ωB97M-V/SMD//B3LYP-D4 gives the aqueous oxidation of the Ge-Ge bond of Ge(GeH3)(OH)2-GeH3 (a cluster model of germanium) by Cl2 (3 further explicit waters, etchant at 1 mol/L, one-step oxidation) (remark: this method missed its lab check; ωB97M-V's barriers for Ge and SiGe are far above those from measured etch rates) a gas-phase electronic part of the Gibbs energy barrier at 25 °C of -1.3 kJ/mol, a continuum solvation part of the Gibbs energy barrier at 25 °C of 20.1 kJ/mol, a zero-point part of the Gibbs energy barrier at 25 °C of 8.6 kJ/mol, a thermal enthalpy part of the Gibbs energy barrier at 25 °C of -1.8 kJ/mol and an entropic (-TΔS) part of the Gibbs energy barrier at 25 °C of 60.4 kJ/mol. r²SCAN-D4//ωB97X-D3(BJ) predicts that the gas-phase dissociative ionization e⁻ + SnHMe2 → SnHMe + CH3⁺ + 2 e⁻ (remark: not checked against measurements) has a thermochemical threshold energy at 0 K of 11.82 eV. DFT-r2SCAN gives H trapped at a vacancy of C in W2C (space group P-31m) (the lowest of the inequivalent C sites, H next to 6 W) a vibrational energy ħω of H in the fixed host (lowest of three modes) of 81 meV, a vibrational energy ħω of H in the fixed host (middle of three modes) of 107 meV and a vibrational energy ħω of H in the fixed host (highest of three modes) of 107 meV. rev-vdW-DF2 predicts that bond scission in adsorbed Si2Cl6 to give 2 SiCl3* on the Co/Si-terminated surface of CoSi(100) has a Si-Si distance in the transition state (breaking bond) of 2.94 Å, a magnitude of the transition state's imaginary frequency (rigid slab) of 69 cm-1, a net Bader charge on the adsorbate in the transition state of -0.73 e and a zero-point correction to the forward barrier of -0.04 eV.